DFT results

hybrid DFT (HSE06) run on rhombohedral VTiC₂ (R-3m, no. 166) finished: calculated band gap = 0.00 eV
DFT (r2SCAN) run on tetragonal YCaNO (P4/mmm, no. 123) finished: calculated band gap = 1.14 eV
hybrid DFT (HSE06) run on orthorhombic ordered Hg₀.₅Mg₀.₅S₀.₇₅Se₀.₂₅ (Pmm2, no. 25) finished: calculated band gap = 1.76 eV
B3LYP+SOC run on MgHg4Se5 (R3m), on the lattice of MgCd4Se5 finished: calculated band gap = 0.27 eV
B1WC run on orthorhombic ordered Sc₀.₂₅In₀.₅Al₀.₂₅N (Cmmm, no. 65) finished: calculated band gap = 2.08 eV
vdW-DF3-opt2 run on cubic Ag₃Pd (Pm-3m, no. 221) finished: calculated band gap = 0.00 eV
HISS run on hexagonal ordered Ba₀.₅Ca₀.₅Se (P6₃/mmc, no. 194), on the lattice of BaCaS2 finished: calculated band gap = 2.68 eV
WC run on tetragonal CoMoTiHf (P4mm, no. 99) finished: calculated band gap = 0.00 eV
TASK run on zircon-type titanium orthosilicate finished: calculated band gap = 3.43 eV
hybrid DFT (HSE06) run on hexagonal Cu₂Rh (P-62m, no. 189) finished: calculated band gap = 0.00 eV
rev-vdW-DF2 run on rhombohedral AlZnSr₂ (R3m, no. 160) finished: calculated band gap = 0.00 eV
hybrid DFT (HSE06) run on rhombohedral titanium(IV) nitride (R-3m, no. 166) finished: calculated band gap = 0.63 eV; vs measured: Ti3N4 (phase not stated): optical gap = 0.93 eV
r2SCANh run on Al2TeSe4 (I4/m) finished: calculated band gap = 2.26 eV
optPBE-vdW run on trigonal V₃Ti₃C₂N₄ (P3m1, no. 156) finished: calculated band gap = 0.00 eV
r2SCAN-L run on cubic NdCd₂Mg (Fm-3m, no. 225) finished: calculated band gap = 0.00 eV
TASK run on triclinic CaBr₄ (P-1, no. 2) finished: calculated band gap = 2.51 eV